DFT results

Fr3Br2F (Cmcm) by r2SCAN+rVV10 -> ⟨V_Bader⟩(Fr) 43.6 Å3, ⟨V_Bader⟩(Br) 45.4 Å3, ⟨V_Bader⟩(F) 19.5 Å3
MnOs₂O₈ (P1̄) by r2SCAN+rVV10 -> ⟨V_Bader⟩(Mn) 8.1 Å3, ⟨V_Bader⟩(Os) 11.5 Å3, ⟨V_Bader⟩(O) 13.5 Å3